| compound | space group | case | functional | remark | result |
|---|---|---|---|---|---|
| CH₄(ads) → CH₃(ads) + H(ads) on Rh(111) with a preadsorbed CH₃ density of 6.0 nm⁻² | - | 1.01 nm² surface supercell | harmonic transition-state theory on RPBE//rev-vdW-DF2 | the search may have missed a lower arrangement of the layer; the reactant is unbound in this method, so this means little | log₁₀ of the forward rate constant kf (s⁻¹) at 200 °C 2.2; log₁₀ of the forward rate constant kf (s⁻¹) at 300 °C 3.6; log₁₀ of the forward rate constant kf (s⁻¹) at 400 °C 4.6 |
| monoclinic gallium oxide | - | P replacing O (PO), charge state +2, total spin 1/2, O site with CN = 3 (avg. O–Ga 1.91 Å), point group ≈ C1 | DD-PBE0 on HSE06 geometries | this charge is never the stable one | net spin magnetization summed over all Ga sites 0.09 electrons; net spin magnetization summed over all O sites 0.32 electrons; net spin magnetization summed over all P sites 0.59 electrons |
| Mo(CH₂CHCH₂)₃(CH₂CHCH)* dissociation into Mo(CH₂CHCH₂)₃* and CH₂CHCH* on Mo(110) | - | - | rev-vdW-DF2 | this method puts whole depositions too far uphill | reaction energy E_rxn, non-interacting separate adsorbates -0.34 eV |
| macedonite (lead titanate) | - | Al in an interstitial position (Alᵢ), atoms exchanged with reservoirs of the pure elements | r2SCAN with HSE06 band edges | a lower state may be missing; not checked against measurements | formation energy with the Fermi level at midgap -2.14 eV; most stable charge state with the Fermi level at midgap 3 e |
| GaEt3 adsorbed on bare amorphous InGaZnO4 | - | coverage 0.86 × 10¹⁴ cm⁻², molecular state | ωB97M-V//r2SCAN+rVV10 | not checked against measurements; partly dissociated, with a bond stretched by over 18%; one small patch, and a learned potential made the glass; at best metastable, as a reacted form is lower in r2SCAN+rVV10 | energy of adsorption, negative when adsorption is favorable -2.05 eV |
| the gas-phase ion-pair formation e⁻ + SiH2Br2 → SiHBr2⁺ + H⁻ + e⁻ | - | - | B2GP-PLYP-D3(BJ)//ωB97X-D3(BJ) | not checked against measurements | thermochemical threshold at 0 K 10.78 eV |
| 2H-molybdenum disulfide | P6₃/mmc, #194 | pair made of H in an interstitial position and H in an interstitial position (Hᵢ–Hᵢ), 2H polytype, at the measured lattice, charge 0, Ci symmetry, local vibrational mode: the 2nd highest of 4, mainly a rattling of the whole H2 molecule | r2SCAN | - | isotope shift of the harmonic frequency on replacing both H atoms of the defect with D -185.3 cm^-1; ratio of harmonic wavenumbers before and after replacing both H atoms in the defect with deuterium 1.357 |
| antiparallel bilayer of InSe midway between AbbA BaaB and AbbA CbbC stacking | - | anion positions in capital letters, lowest atomic plane first | LDA | not checked against measurements | energy relative to AbbA BaaB stacking 16.95 meV per unit cell; d_int (distance between the layers' facing atomic planes) 3.041 Å |
| post-reaction complex of the ligand exchange RhCl(PF₃)₂ + Zn(C₂H₅)₂ → Rh(C₂H₅)(PF₃)₂ + Zn(C₂H₅)Cl in the gas phase | - | in the singlet electronic state | PW6B95-D3(BJ)//ωB97X-D3(BJ) | not checked against measurements | H_rel (298 K, separated reactants as zero) -169.4 kJ mol⁻¹ |
| non-crystalline NbSi₂ | - | melt-and-quench structure, atoms held fixed | r2SCAN + Kubo-Greenwood on PBEsol geometries | this method missed its lab check on glasses; such Si-rich glasses come out far too low; a learned potential made the glass | residual resistivity ρ0 210 micro-ohm cm |
| SnS-type phase of monolayer SnS | - | armchair strain: +4%, zigzag axis: fixed, ions relaxed, initial structure: polar | LDA | not checked against measurements | σ_armchair (2D, tension positive) 0.93 N/m; 2D stress in the zigzag direction (tensile positive) 0.72 N/m |
| 4-atom Mo cluster on hydroxylated monoclinic HfO2(-111), with 2.3 terminal OH and 2.3 bridging OH per nm² | - | best structure from the search, no reaction with the substrate | r2SCAN+rVV10 | this method missed its lab check; may include a change of the surface itself; rests on an intact structure that is metastable against reacting with the surface | reaction energy for cluster(N) → cluster(N−1) + isolated adatom, all adsorbed 2.79 eV |